Formula & System & Method & Remark & Indium 3d core-level binding energy minus its mean value in the film without defects [eV] \\
\hline
InGaZnO$_{4}$ in a low-density amorphous state at 5.24 g/cm³ & In atom (with a share of the trapped electrons; neighbours O at 2.15, 2.29, 2.31 and 2.54 Å; nearest metal In at 2.86 Å; 3.44 Å from the defect) at interstitial H (charge -1; as a hydroxyl; nearest metals In at 2.6 Å, Zn at 2.6 Å, Ga at 3.0 Å, Ga at 3.0 Å and Ga at 3.1 Å) & LAK ΔSCF on r2SCAN geometries & not checked against measurements; a learned potential made the glass; metals trap two of the electrons, and in HSE06 such forms are almost never as stable as charge +1; without the cell's charged background, about 0.2 eV higher per unit of positive charge & -0.17 \\